Calculations on the gas-phase reaction Bi(vinyl)3 → BiH(vinyl)2 + C2H2 with transition-state theory on CCSD(T)//PBE0-D3(BJ) (remark: not checked against measurements; a lower saddle may have been missed) yield a lg(k∞/s⁻¹) at T = 200 °C of -15.2, a lg(k∞/s⁻¹) at T = 300 °C of -10.0 and a lg(k∞/s⁻¹) at T = 400 °C of -6.3.
With transition-state theory on CCSD(T)//PBE0-D3(BJ), we obtain for the gas-phase reaction Si(OiPr)4 → SiH(OiPr)3 + Me2CO (remark: not checked against measurements) a lg(k∞/s⁻¹) at T = 200 °C of -20.6, a lg(k∞/s⁻¹) at T = 300 °C of -14.6 and a lg(k∞/s⁻¹) at T = 400 °C of -10.4.
Calculations on the gas-phase reaction AsH2(nPr) → AsH + C3H8 with transition-state theory on ωB97M(2)//PBE0-D3(BJ) (remark: not checked against measurements; the products need a change of spin) yield a lg(k∞/s⁻¹) at T = 200 °C of -9.3, a lg(k∞/s⁻¹) at T = 300 °C of -5.3 and a lg(k∞/s⁻¹) at T = 400 °C of -2.5.
With transition-state theory on ωB97M(2)//PBE0-D3(BJ), we obtain for the gas-phase reaction Si(iBu)4 → SiH(iBu)3 + Me2C=CH2 (remark: not checked against measurements) a lg(k∞/s⁻¹) at T = 200 °C of -23.5, a lg(k∞/s⁻¹) at T = 300 °C of -16.9 and a lg(k∞/s⁻¹) at T = 400 °C of -12.2.
With transition-state theory on ωB97M-V//PBE0-D3(BJ), we obtain for the gas-phase reaction MoHCl3(thf)2 → MoCl2(thf)2 + HCl (thf: tetrahydrofuran) (remark: not checked against measurements; the products need a change of spin) a lg(k∞/s⁻¹) at T = 200 °C of -5.3, a lg(k∞/s⁻¹) at T = 300 °C of -1.9 and a lg(k∞/s⁻¹) at T = 400 °C of 0.4.
Calculations on the gas-phase reaction Ta(NtBu)Et3 → Ta(NtBu)HEt2 + C2H4 with transition-state theory on ωB97M-V//PBE0-D3(BJ) (remark: not checked against measurements; the saddle lies below the separated products) yield a lg(k∞/s⁻¹) at T = 200 °C of -0.5, a lg(k∞/s⁻¹) at T = 300 °C of 1.8 and a lg(k∞/s⁻¹) at T = 400 °C of 3.5.
With transition-state theory on PBE0-D3(BJ), we obtain for the gas-phase reaction Nb(OMe)5 → NbH(OMe)4 + HCHO (remark: not checked against measurements; the saddle lies below the separated products) a lg(k∞/s⁻¹) at T = 200 °C of -9.0, a lg(k∞/s⁻¹) at T = 300 °C of -5.1 and a lg(k∞/s⁻¹) at T = 400 °C of -2.3.
Calculations on the gas-phase reaction Hf(OMe)3(OtBu) → Hf(OH)(OMe)3 + Me2C=CH2 with transition-state theory on r²SCAN-D4//PBE0-D3(BJ) (remark: not checked against measurements) yield a lg(k∞/s⁻¹) at T = 200 °C of -12.0, a lg(k∞/s⁻¹) at T = 300 °C of -7.5 and a lg(k∞/s⁻¹) at T = 400 °C of -4.3.
With transition-state theory on ωB97M-V//PBE0-D3(BJ), we obtain for the gas-phase reaction TaF4(NEt2) → TaF4(NHEt) + C2H4 (remark: not checked against measurements) a lg(k∞/s⁻¹) at T = 200 °C of -18.4, a lg(k∞/s⁻¹) at T = 300 °C of -12.7 and a lg(k∞/s⁻¹) at T = 400 °C of -8.7.
With transition-state theory on PBE0-D3(BJ), we obtain for the gas-phase reaction SiH3(iBu) → SiH4 + Me2C=CH2 (remark: not checked against measurements) a lg(k∞/s⁻¹) at T = 200 °C of -19.2, a lg(k∞/s⁻¹) at T = 300 °C of -13.6 and a lg(k∞/s⁻¹) at T = 400 °C of -9.7.
Calculations on the gas-phase reaction Ta(tBu)F4 → TaHF4 + Me2C=CH2 with transition-state theory on ωB97M-V//PBE0-D3(BJ) (remark: not checked against measurements) yield a lg(k∞/s⁻¹) at T = 200 °C of -2.4, a lg(k∞/s⁻¹) at T = 300 °C of 0.2 and a lg(k∞/s⁻¹) at T = 400 °C of 2.0.
Calculations on the gas-phase reaction SnH3(NH2) → SnH2 + NH3 with transition-state theory on ωB97M(2)//PBE0-D3(BJ) (remark: not checked against measurements) yield a lg(k∞/s⁻¹) at T = 200 °C of -10.2, a lg(k∞/s⁻¹) at T = 300 °C of -6.1 and a lg(k∞/s⁻¹) at T = 400 °C of -3.2.
With transition-state theory on CCSD(T)//PBE0-D3(BJ), we obtain for the gas-phase reaction AlCl2(NHiPr) → AlHCl2 + HN=CMe2 (remark: not checked against measurements; the saddle lies below the separated products) a lg(k∞/s⁻¹) at T = 200 °C of -2.2, a lg(k∞/s⁻¹) at T = 300 °C of 0.5 and a lg(k∞/s⁻¹) at T = 400 °C of 2.4.
Calculations on the gas-phase reaction Cd(OMe)2 → CdH(OMe) + HCHO with transition-state theory on r²SCAN-D4//PBE0-D3(BJ) (remark: not checked against measurements) yield a lg(k∞/s⁻¹) at T = 200 °C of -2.5, a lg(k∞/s⁻¹) at T = 300 °C of 0.2 and a lg(k∞/s⁻¹) at T = 400 °C of 2.1.
With transition-state theory on CCSD(T)//PBE0-D3(BJ), we obtain for the gas-phase reaction MoCpEt(CO)3 → MoCpH(CO)3 + C2H4 (remark: not checked against measurements) a lg(k∞/s⁻¹) at T = 200 °C of -8.9, a lg(k∞/s⁻¹) at T = 300 °C of -4.9 and a lg(k∞/s⁻¹) at T = 400 °C of -2.1.
Calculations on the gas-phase reaction ZrCl3(OEt) → ZrCl3(OH) + C2H4 with transition-state theory on r²SCAN-D4//PBE0-D3(BJ) (remark: not checked against measurements) yield a lg(k∞/s⁻¹) at T = 200 °C of -12.9, a lg(k∞/s⁻¹) at T = 300 °C of -8.3 and a lg(k∞/s⁻¹) at T = 400 °C of -5.0.
Calculations on the gas-phase reaction SiH3(tBu) → SiH2 + isobutane with transition-state theory on PBE0-D3(BJ) (remark: not checked against measurements) yield a lg(k∞/s⁻¹) at T = 200 °C of -16.5, a lg(k∞/s⁻¹) at T = 300 °C of -11.2 and a lg(k∞/s⁻¹) at T = 400 °C of -7.5.
With transition-state theory on ωB97M-V//PBE0-D3(BJ), we obtain for the gas-phase reaction Pb(NMe2)4 → PbH(NMe2)3 + MeN=CH2 (remark: not checked against measurements; spin-contaminated) a lg(k∞/s⁻¹) at T = 200 °C of -3.1, a lg(k∞/s⁻¹) at T = 300 °C of 0.0 and a lg(k∞/s⁻¹) at T = 400 °C of 2.3.
With transition-state theory on CCSD(T)//PBE0-D3(BJ), we obtain for the gas-phase reaction GaMe2(nPr) → GaHMe2 + propene (remark: not checked against measurements) a lg(k∞/s⁻¹) at T = 200 °C of -3.1, a lg(k∞/s⁻¹) at T = 300 °C of -0.3 and a lg(k∞/s⁻¹) at T = 400 °C of 1.7.
Calculations on the gas-phase reaction MoHCl4 → MoCl3 + HCl with transition-state theory on PBE0-D3(BJ) (remark: not checked against measurements; the products need a change of spin) yield a lg(k∞/s⁻¹) at T = 200 °C of 2.9, a lg(k∞/s⁻¹) at T = 300 °C of 4.9 and a lg(k∞/s⁻¹) at T = 400 °C of 6.3.
With transition-state theory on PBE0-D3(BJ), we obtain for the gas-phase reaction Zr(NEt2)4 → ZrH(NEt2)3 + EtN=CHMe (remark: not checked against measurements; the saddle lies below the separated products) a lg(k∞/s⁻¹) at T = 200 °C of -6.0, a lg(k∞/s⁻¹) at T = 300 °C of -2.6 and a lg(k∞/s⁻¹) at T = 400 °C of -0.3.
Calculations on the gas-phase reaction SiH3(NEt2) → SiH(NEt2) + H2 with transition-state theory on CCSD(T)//PBE0-D3(BJ) (remark: not checked against measurements) yield a lg(k∞/s⁻¹) at T = 200 °C of -15.0, a lg(k∞/s⁻¹) at T = 300 °C of -10.0 and a lg(k∞/s⁻¹) at T = 400 °C of -6.5.
With transition-state theory on CCSD(T)//PBE0-D3(BJ), we obtain for the gas-phase reaction B(NEtMe)3 → BH(NEtMe)2 + MeN=CHMe (remark: not checked against measurements) a lg(k∞/s⁻¹) at T = 200 °C of -18.1, a lg(k∞/s⁻¹) at T = 300 °C of -12.4 and a lg(k∞/s⁻¹) at T = 400 °C of -8.5.
Calculations on the gas-phase reaction Nb(NEt2)5 → NbH(NEt2)4 + EtN=CHMe with transition-state theory on ωB97M(2)//PBE0-D3(BJ) (remark: not checked against measurements) yield a lg(k∞/s⁻¹) at T = 200 °C of -2.6, a lg(k∞/s⁻¹) at T = 300 °C of 0.2 and a lg(k∞/s⁻¹) at T = 400 °C of 2.1.
With transition-state theory on PBE0-D3(BJ), we obtain for the gas-phase reaction In(NEt2) → InH + EtN=CHMe (remark: not checked against measurements; the saddle lies below the separated products) a lg(k∞/s⁻¹) at T = 200 °C of 0.6, a lg(k∞/s⁻¹) at T = 300 °C of 2.9 and a lg(k∞/s⁻¹) at T = 400 °C of 4.6.
Calculations on the gas-phase reaction SbH2(OiPr) → SbH + iPrOH with transition-state theory on r²SCAN-D4//PBE0-D3(BJ) (remark: not checked against measurements; the products need a change of spin) yield a lg(k∞/s⁻¹) at T = 200 °C of -6.6, a lg(k∞/s⁻¹) at T = 300 °C of -3.1 and a lg(k∞/s⁻¹) at T = 400 °C of -0.7.
With transition-state theory on PBE0-D3(BJ), we obtain for the gas-phase reaction SnH3(SH) → SnH2 + H2S (remark: not checked against measurements) a lg(k∞/s⁻¹) at T = 200 °C of -5.8, a lg(k∞/s⁻¹) at T = 300 °C of -2.4 and a lg(k∞/s⁻¹) at T = 400 °C of 0.0.
Calculations on the gas-phase reaction SiMe3(nPr) → SiHMe3 + propene with transition-state theory on r²SCAN-D4//PBE0-D3(BJ) (remark: not checked against measurements) yield a lg(k∞/s⁻¹) at T = 200 °C of -24.6, a lg(k∞/s⁻¹) at T = 300 °C of -18.0 and a lg(k∞/s⁻¹) at T = 400 °C of -13.3.
With transition-state theory on CCSD(T)//ωB97M-V, we obtain for the gas-phase reaction SiH3(SiMe3) → SiH2 + SiHMe3 (remark: not checked against measurements; the saddle lies below the separated products) a lg(k∞/s⁻¹) at T = 200 °C of -6.5, a lg(k∞/s⁻¹) at T = 300 °C of -2.3 and a lg(k∞/s⁻¹) at T = 400 °C of 0.5.
Calculations on the gas-phase reaction TiCl3(NMe2) → TiHCl3 + MeN=CH2 with transition-state theory on CCSD(T)//PBE0-D3(BJ) (remark: not checked against measurements; the saddle lies below the separated products) yield a lg(k∞/s⁻¹) at T = 200 °C of -11.1, a lg(k∞/s⁻¹) at T = 300 °C of -6.8 and a lg(k∞/s⁻¹) at T = 400 °C of -3.8.
With transition-state theory on r²SCAN-D4//PBE0-D3(BJ), we obtain for the gas-phase reaction GeMe3(StBu) → GeMe3(SH) + Me2C=CH2 (remark: not checked against measurements) a lg(k∞/s⁻¹) at T = 200 °C of -8.5, a lg(k∞/s⁻¹) at T = 300 °C of -4.6 and a lg(k∞/s⁻¹) at T = 400 °C of -1.8.
Calculations on the gas-phase reaction Mo(O)HBr2 → MoOBr + HBr with transition-state theory on PBE0-D3(BJ) (remark: not checked against measurements; the saddle lies below the separated products; the products need a change of spin) yield a lg(k∞/s⁻¹) at T = 200 °C of -11.1, a lg(k∞/s⁻¹) at T = 300 °C of -6.7 and a lg(k∞/s⁻¹) at T = 400 °C of -3.7.